First-principles data

a-InGaZnO$_{4}$ at a low density of 4.75 g/cm³, O atom (bonded to 2 Ga and 1 Zn; 2.86 Å from the defect) at an O vacancy (charge 0; the missing O was bonded to 2 Ga and 1 Zn; nearest metals Zn at 1.3 Å, Ga at 1.6 Å, Ga at 1.7 Å, Ga at 3.5 Å and In at 3.8 Å) by r2SCAN (remark: such values missed their lab check; a learned potential made the glass) → quadrupole coupling C_Q of ¹⁷O 5.44 MHz, field-gradient asymmetry η 0.27
amorphous SiO$_{2}$ surface with an OH density of 4.1 nm⁻², HfCl4 adsorbed on a full inhibitor layer of trimethoxy(phenyl)silane (bound by SiPh(OMe)3 + H* → SiC8H11O2* + CH4O; 2.1 per nm²), less one molecule per cell,, 1.45 nm² supercell, gas pressure 10 Pa by transition-state theory on r2SCAN+rVV10 (remark: not checked against measurements; one patch of a glass that a learned potential made; the reference layer relaxed to a lower form; the slab has a lower form; with estimated vibrations) → log10 of the equilibrium fractional coverage by the intact molecule, ignoring reactions (250 °C) -0.7